{"compound": "low-density a-InGaZnO₄ model with ρ = 5.24 g·cm⁻³", "system": "In atom (bonded to 4 O; to 5 O without the defect; 3.76 Å from the defect) at an O vacancy (charge +2; the missing O was bonded to 1 In, 1 Ga and 1 Zn; nearest metals In at 2.2 Å, Zn at 2.2 Å, Ga at 2.8 Å, Zn at 3.1 Å and In at 3.5 Å)", "method": "r²SCAN", "remark": "such values missed their lab check, which had only other elements; a learned potential made the glass; includes a lasting rearrangement of the glass; the sign means little, as η is near 1", "¹¹⁵In nuclear quadrupole coupling constant (C_Q) [MHz]": 157, "ηQ": 0.92}